Task: estimate the r²SCAN ΔSCF on r²SCAN+rVV10 geometries result for a surface Ti atom (bonded to 5 N, and to O of the adsorbate; 0.1 Å above the adsorbate-free surface's top heavy atom) beside intact adsorbed NO on clean TiN(100) slab (coverage 0.86 per nm²) (remark: its lab check passed, but had no case like this; its calibration, in a metal, may not carry over).
Answer: Ti 2p3/2 core-level binding energy relative to E$_F$ (calibrated against one experimental peak) 455.28 eV

Q: What does RPBE ΔSCF on r²SCAN+rVV10 geometries give for a surface Ti atom (bonded to 7 Si, and to O and N of the adsorbate; 0.1 Å above the adsorbate-free surface's top heavy atom) beside intact adsorbed N2O on clean C54-TiSi$_2$(001) (coverage 0.64 per nm²) (remark: its lab check passed, but had no case like this; the thin slab distorts; the surface is metastable, as it has a lower form; its calibration, in a metal, may not carry over; at best metastable, as a reacted form is lower)?
A: The Ti 2p3/2 core-level binding energy relative to E$_F$ (calibrated against one experimental peak) is 454.11 eV.

Task: estimate the r²SCAN ΔSCF result for a Ti atom (bonded to 6 N at 1.87 to 2.42 Å and 1 O at 2.10 Å; bonded to the added N; 0.3 Å outside the electrode's outer plane) at interstitial N (1.7 Å into the monoclinic HfO2(010) from the electrode's outer plane) in a stack of m-HfO$_2$(010) with TiN(001) top and bottom electrodes and 3.7 additional O atoms per nm² (remark: atoms' shifts narrowly missed their lab check; one small model of the interface; includes a wider rearrangement of the stack).
Answer: Ti 2p3/2 core-level binding energy referenced to E$_F$ and calibrated against one experimental peak 455.86 eV and Ti 2p BE shift vs. the mean BE inside the defect-free electrode 0.89 eV